B2GP-PLYP-D3(BJ)//ωB97X-D3(BJ) gives the gas-phase dissociation Ga(allyl)Me2 → GaMe2 + allyl (remark: not checked against measurements) a bond cleavage energy at 0 K of 2.59 eV.
ωB97M-V//ωB97X-D3(BJ) predicts that the vapor-phase elimination of atomic O from RuO<sub>3</sub>F<sub>2</sub> to give RuO<sub>2</sub>F<sub>2</sub> (remark: not checked against measurements; unsure, as CCSD(T) disagrees; spin-contaminated) has a bond cleavage energy at 0 K of 1.44 eV.